First-principles data

* trigonal Al<sub>5</sub>InAsSb<sub>5</sub> (space group P3m1, No. 156): GGA-PBEsol bulk modulus B<sub>0</sub> 54 GPa
* Mo3Al5 (space group Cmmm): PET-OMAD-S (machine-learned potential) bulk modulus B<sub>0</sub> 161 GPa